Simulation summary

We ran PBEsol on Bi2Br9Cs2I3Sn2 in P1 and found that its mean interatomic distance between iodine and its 2 nearest neighbouring atoms is 3.122 Å.
We ran HSE06 on BrCl2F4IK4 in Amm2 and found that its mean interatomic distance between iodine and its 2 nearest neighbouring atoms is 2.366 Å.